Calculations on C on O's site next to Sc on Hf's site in HfO2 [Pca21] (charge 0, spin 1/2, on the O site with 3 Hf at a mean 2.10 Å, about C1 symmetry, nucleus: Hf with 6 O at 2.09 to 2.36 Å and 1 C at 2.21 Å, 2.21 Å from the atom with the most spin) with HSE (remark: this charge is never the stable one; the electron may be partly the host's own; the isotropic part lacks core polarization) yield an isotropic hyperfine coupling constant of ¹⁷⁷Hf of 34.5 MHz and a dipolar ¹⁷⁷Hf hyperfine coupling constant T (A∥ = a_iso + 2T) of 7.22 MHz.